Computed values

Bi3SbTe6 (Pm), sheet, 2 layers / PBE+D3(BJ) (remark: doubtful) / VBM depth below vacuum: 4.90 eV
MgCuAl₂ intermetallic (Cmcm), (001)-oriented surface, 3.6 Å thick / GGA-PBEsol / average distance from each atom to its closest neighbor: 2.525 Å / slab thickness between the outermost nuclei: 2.665 Å / minimum atomic pair distance r_min: 2.488 Å
ZrTaCN (P3m1), (11-20) surface, 9.4 Å film / GGA-PBE / average distance from each atom to its closest neighbor: 2.156 Å / slab thickness between the outermost nuclei: 8.007 Å / minimum atomic pair distance r_min: 2.057 Å
wurtzite AlN (10-10) surface, 10.8 Å thick / GGA-PBEsol / surface energy γ: 2.31 J m-2
GeTe (Cm), neutral v_Te, in-plane strain: -1.6% biaxial, plane: (10-10), cell size: 32 atoms, μ_Ge at the Ge-rich limit / GGA-PBEsol / defect formation energy: 1.95 eV
SnGeO4 (Cmmm), (010) surface, 6.6 Å film / GGA-PBEsol / CBM depth below vacuum: 6.38 eV
As2STe2 (Cm), (010) surface, 3.9 Å film / LDA / calculated energy gap: 1.19 eV
diamond-cubic Ge (110) surface (Fd-3m), H-terminated 8.0 Å slab / GGA-PBEsol / CBM depth below vacuum: 3.52 eV
strontium aluminum oxide (SrAl₄O₇) (C2/c), neutral Srᵢ, relative to the pure elements, supercell of 24 atoms / revPBE (remark: doubtful: it includes the strain energy of another functional's geometry) / defect formation energy: 2.14 eV
GaInSSe (R3m) / PBE+D3(BJ) / ΔH_f: -0.56 eV/atom
ReHfS₂Te₂ (110) surface (Imm2), 10.5 Å thick / GGA-PBE / surface energy γ: 0.33 J m-2
WIrO4 (I41md) / GGA-PBE / elastic stiffness coefficient c33: 396.1 GPa / elastic stiffness coefficient c44: 75.58 GPa / Poisson's ratio (Voigt–Reuss–Hill average): 0.365